DFT results

the third intermediate in the aqueous cleavage of the Si-O bond of Si(OSiH3)3-OH (a cluster model of SiO2) by water (helped by H2PO4⁻) (3 further explicit waters, etchant at 1 mol/L, associative path; at this point: adduct) was studied in ωB97M-V/SMD//B3LYP-D4, where its Si-O Wiberg bond order (bond to the leaving group) equals 0.39, its intrinsic atomic orbital charge on the central Si equals 1.87 e and its intrinsic atomic orbital charge on the leaving O equals -0.71 e.
Within detailed balance with unit sticking on RPBE//rev-vdW-DF2, AlH3(N(CH3)3) adsorbed on Al/Cu-terminated η2-CuAl(001) (axes b < c < a) (remark: the same calculation in rev-vdW-DF2 missed its lab check on binding energies) is found to have a log10 of the desorption rate constant in s⁻¹ (200 °C) of 5.1, a log10 of the desorption rate constant in s⁻¹ (300 °C) of 7.4 and a log10 of the desorption rate constant in s⁻¹ (400 °C) of 8.9.
Within HSE, O replacing S complexed with Cl replacing S in 2H-molybdenum disulfide (2H polytype, at the measured lattice, charge 0, Cs symmetry, local vibrational mode: the highest of 3, mainly a stretch of Mo-O) is found to have a harmonic wavenumber of 531 cm-1.
a near-interface Si2O≡Si• center with added Cl in HfSiO4/Si(001) (0.6 Å deep in Si, interface 2, bottom Si(001)/HfSiO4 interface) was studied in HSE (remark: one site in one model; shallow levels aren't counted; a lower structure may be missing), where its stable charge across the gap of Si equals 0.00 e.